Simulation summary

Crystal  System  Method  Remark  Result
a-SiO₂ slab with 4.1 surface OH per nm²  reaction O-H* + Hf(NEtMe)4 → O-Hf(NEtMe)3* + HNEtMe (Hf(NEtMe)4 = tetrakis(ethylmethylamido)hafnium) at a full inhibitor layer of butylphosphonic acid (bound by BuPO3H2 + OH* → PC4H10O3* + H2O; 3.4 per nm²), less one molecule per cell,, 1.45 nm² cell  r2SCAN+rVV10  an unconfirmed saddle; one patch of a glass that a learned potential made; the slab has a lower form  Bader charge of the reacting O atom at the transition state -1.60 e; Bader charge of the reacting H atom at the transition state 0.47 e; Bader charge of the reacting Hf atom at the transition state 2.51 e; Bader charge of the reacting N atom at the transition state -1.17 e
a-Si₂N₂O surface with 1.7 NH₂ nm⁻², 3.4 OH nm⁻² and 3.4 NH nm⁻²  reaction O-H* + GeH4 → O-GeH3* + H2, 1.18 nm² cell  r2SCAN+rVV10  one patch of a glass that a learned potential made; the slab has a lower form  Bader charge of the reacting O atom at the transition state -1.60 e; Bader charge of the reacting Ge atom at the transition state 1.56 e
a-Al₂O₃ slab with 7.2 surface OH per nm²  reaction [C3H7O]* + Mo(CO)6 → [C3H7O]Mo(CO)5* + CO at a full inhibitor layer of isopropanol (bound by iPrOH + OH* → C3H7O* + H2O; 3.6 per nm²), 1.11 nm² cell  r2SCAN+rVV10  one patch of a glass that a learned potential made; the slab has a lower form  Bader charge of the reacting O atom at the transition state -1.37 e; Bader charge of the reacting Mo atom at the transition state 1.44 e; Bader charge of the reacting C atom at the transition state 1.16 e
a-Ta₂O₅ slab with 4.7 surface OH per nm²  reaction O-H* + MoCl5 → O-MoCl4* + HCl at a full inhibitor layer of acetic acid (bound by AcOH + OH* → C2H3O2* + H2O; 3.9 per nm²), less one molecule per cell,, 1.27 nm² cell  r2SCAN+rVV10  one patch of a glass that a learned potential made; the slab has a lower form  Bader charge of the reacting O atom at the transition state -1.08 e; Bader charge of the reacting H atom at the transition state 0.52 e; Bader charge of the reacting Mo atom at the transition state 2.22 e; Bader charge of the reacting Cl atom at the transition state -0.54 e
bare Mo(110) surface  reaction MoOF4 → MoF4* + O* at a full inhibitor layer of butanethiol (bound by BuSH → C4H9S* + ½ H2; 5.9 per nm²), less one molecule per cell,, 1.54 nm² cell  r2SCAN+rVV10  the inhibitors move aside, over an unknown barrier  Bader charge of the reacting O atom at the transition state -1.13 e
bare Pt(111) surface  reaction [C5H6O2]H* + Hf(NMe2)4 → [C5H6O2]Hf(NMe2)3* + HNMe2 (Hf(NMe2)4 = tetrakis(dimethylamido)hafnium) at a full inhibitor layer of acetylacetone (enol) (bound by Hacac → C5H7O2* + ½ H2; 2.4 per nm²), 1.67 nm² cell  r2SCAN+rVV10  -  Bader charge of the reacting O atom at the transition state -1.22 e; Bader charge of the reacting H atom at the transition state 0.64 e; Bader charge of the reacting Hf atom at the transition state 2.45 e; Bader charge of the reacting N atom at the transition state -1.25 e
a-HfO₂ slab with 6.7 surface OH per nm²  reaction O-H* + Hf(MeCp)2Me2 → O-Hf(MeCp)2Me* + CH4 (Hf(MeCp)2Me2 = dimethylbis(methylcyclopentadienyl)hafnium) at a full inhibitor layer of bis(dimethylamino)dimethylsilane (bound by SiMe2(NMe2)2 + H* → SiC4H12N* + C2H7N; 1.7 per nm²), 1.19 nm² cell  r2SCAN+rVV10  one patch of a glass that a learned potential made  Bader charge of the reacting O atom at the transition state -1.30 e; Bader charge of the reacting H atom at the transition state 0.45 e; Bader charge of the reacting Hf atom at the transition state 2.23 e; Bader charge of the reacting C atom at the transition state -0.44 e
disordered RuO2 layer on Ru(0001), with 3.8 OH per nm² (a model of ruthenium's native oxide)  reaction O-H* + Ru(EtCp)2 → O-Ru(EtCp)* + EtCpH (Ru(EtCp)2 = bis(ethylcyclopentadienyl)ruthenium) at a full inhibitor layer of (dimethylamino)trimethylsilane (bound by SiMe3(NMe2) + H* → SiC3H9* + C2H7N; 2.5 per nm²), 1.57 nm² cell  r2SCAN+rVV10  a surface atom is drawn up, over an unknown barrier; an unconfirmed saddle; one patch of a glass that a learned potential made  Bader charge of the reacting O atom at the transition state -0.97 e; Bader charge of the reacting H atom at the transition state 0.39 e; Bader charge of the reacting Ru atom at the transition state 0.88 e; Bader charge of the reacting C atom at the transition state -0.14 e
hydroxylated monoclinic ZrO2(-111), with 4.5 bridging OH per nm²  reaction O-[C5H13O2Si]* + MoO2Cl2 → O-MoO2Cl* + [C5H13O2Si]Cl* at a full inhibitor layer of trimethoxy(propyl)silane (bound by Si(nPr)(OMe)3 + H* → SiC5H13O2* + CH4O; 2.3 per nm²), less one molecule per cell,, 1.33 nm² cell  r2SCAN+rVV10  -  Bader charge of the reacting O atom at the transition state -1.14 e; Bader charge of the reacting Si atom at the transition state 3.06 e; Bader charge of the reacting Mo atom at the transition state 2.61 e; Bader charge of the reacting Cl atom at the transition state -0.70 e
Cu₂O(100) slab with 5.6 bridge-bonded OH per nm² (native Cu oxide model)  reaction O-H* + MoCl5 → O-MoCl4* + HCl at a full inhibitor layer of aniline (bound by aniline + OH* → C6H6N* + H2O; 4.2 per nm²), less one molecule per cell,, 1.43 nm² cell  r2SCAN+rVV10  an unconfirmed saddle  Bader charge of the reacting O atom at the transition state -1.13 e; Bader charge of the reacting H atom at the transition state 0.37 e; Bader charge of the reacting Mo atom at the transition state 1.93 e; Bader charge of the reacting Cl atom at the transition state -0.38 e
amorphous Si₃N₄, surface groups: 4.3 NH₂/nm² + 4.3 NH/nm²  reaction [C2H3O2]* + Ru(tmm)(CO)3 → [C2H3O2]Ru(tmm)(CO)2* + CO (Ru(tmm)(CO)3 = tricarbonyl(trimethylenemethane)ruthenium) at a full inhibitor layer of acetic acid (bound by AcOH + NH2* → C2H3O2* + NH3; 4.3 per nm²), 1.16 nm² cell  r2SCAN+rVV10  an unconfirmed saddle; one patch of a glass that a learned potential made; the slab has a lower form  Bader charge of the reacting O atom at the transition state -1.23 e; Bader charge of the reacting Ru atom at the transition state 0.89 e; Bader charge of the reacting C atom at the transition state 1.15 e
(2×2) oxygen-covered Ru(0001) surface (¼ ML in threefold hcp sites)  reaction aniline → C6H7N* (in which its C bonds to the surface's O), 1.01 nm² cell  r2SCAN+rVV10  -  Bader charge of the reacting O atom at the transition state -0.91 e; Bader charge of the reacting N atom at the transition state -1.07 e